Computed values

Within rVV10, W₃TaTi₂ (P3m1) (+0.8% isotropic strain within the (0001) plane) is found to have a volume of 17 Å³/atom.
AlIn₂Sb₃ (I4̄m2) (using the In₂GaSb₃ cell parameters) was studied in GGA-PBEsol, where its mean distance to the nearest neighbour equals 2.747 Å and its mean distance from the Al site to its 4 nearest neighbours equals 2.693 Å.